tetragonal I1 Pb5 Te4 (I4/m), (101) facet by DFT-r2SCAN => γ_surf 0.13 J/m^2
monoclinic O11 Ta4 Tl2 (C2/c), (100) facet by DFT-r2SCAN => γ_surf 0.79 J/m^2
monoclinic Bi2 Cs2 O12 V2 W1 (C2/c), (010) facet by DFT-r2SCAN => γ_surf 0.26 J/m^2
tetragonal Co1 N4 Sc6 (I4/mmm), (001) facet by DFT-r2SCAN => γ_surf 1.27 J/m^2
monoclinic Al1 Ga1 Si2 Tc2 (C2), (130) facet by DFT-r2SCAN (remark: may be polar) => γ_surf 2.01 J/m^2
rhombohedral B3 Cr1 (R-3m), (10-14) facet, non-spin-polarized by DFT-r2SCAN => γ_surf 2.38 J/m^2
CeMg2Si2-type BaPd2As2, (001) facet by DFT-r2SCAN => γ_surf 0.62 J/m^2
MgCrIrS4 (Imma), (110) surface by DFT-r2SCAN => γ_surf 0.92 J/m^2
tetragonal Fe2 Ni1 Pd1 (P4/mmm), (001) facet by DFT-r2SCAN => γ_surf 2.24 J/m^2
AgInSnSe4 (I-4), (001) surface by r2SCAN+rVV10 => γ_surf 0.32 J/m^2
trigonal C1 N3 Zr4 (P3m1), (01-12) facet by DFT-r2SCAN => γ_surf 2.04 J/m^2
Ir4GeSi3 (Pm), (001) surface by DFT-r2SCAN => γ_surf 1.90 J/m^2
orthorhombic Ge1 O4 Ti1 (Cmmm), (110) facet by DFT-r2SCAN => γ_surf 1.05 J/m^2
tetragonal Pa2 Te2 Th1 (I4/mmm), (103) facet by r2SCAN+rVV10 => γ_surf 0.84 J/m^2
monoclinic Ag1 In1 O8 Se2 (C2/m), (001) facet by DFT-r2SCAN => γ_surf 0.35 J/m^2
Bi2O2Te (I4/mmm), (001) surface by r2SCAN+rVV10 (remark: may be polar) => γ_surf 1.17 J/m^2
orthorhombic Be1 Si3 V2 (C222_1), (031) facet by DFT-r2SCAN => γ_surf 2.36 J/m^2
Ga4Ti4Ta3NbO24 (Pm), (110) surface by r2SCAN+rVV10 => γ_surf 1.36 J/m^2
orthorhombic As2 Ge4 Ni1 (Pnma), (210) facet, non-spin-polarized by DFT-r2SCAN => γ_surf 0.61 J/m^2
monoclinic Ba3 O6 Te1 (P2_1/c), (001) facet by DFT-r2SCAN => γ_surf 0.82 J/m^2
cubic As1 Au4 Ba8 P3 (Pm-3m), (321) facet by r2SCAN+rVV10 => γ_surf 0.71 J/m^2
CuAlSi2As4 (I-4), (001) surface by DFT-r2SCAN (remark: may be polar) => γ_surf 0.94 J/m^2
monoclinic C3 Cr2 Nb2 (C2/m), (101) facet by DFT-r2SCAN => γ_surf 2.04 J/m^2
tetragonal Pt4 S5 Zn1 (I-4m2), (105) facet by DFT-r2SCAN (remark: may be polar) => γ_surf 0.93 J/m^2
cubic Ag1 Rh1 Y2 (Fm-3m), (110) facet by DFT-PBEsol => γ_surf 1.13 J/m^2
triclinic S3 Sb8 Se9 (P-1), (01-2) facet by r2SCAN+rVV10 => γ_surf 0.28 J/m^2
Mg2Cu2SnGe (P-4m2), (110) surface by r2SCAN+rVV10 => γ_surf 1.26 J/m^2
cubic Cu1 Ge1 Sc1 (F-43m), (331) facet by DFT-r2SCAN => γ_surf 1.75 J/m^2
orthorhombic Ba3 Bi1 C4 Cs4 F3 O12 Se1 (Pmm2), (001) facet by r2SCAN+rVV10 => γ_surf 0.44 J/m^2
tetragonal Mo1 N4 V3 (P-4m2), (001) facet by DFT-r2SCAN => γ_surf 1.30 J/m^2
tetragonal Nb9 Zr1 (P4/m), (121) facet by DFT-r2SCAN => γ_surf 2.11 J/m^2
monoclinic Ag1 Nb1 O3 (C2/m), (001) facet by DFT-r2SCAN => γ_surf 0.63 J/m^2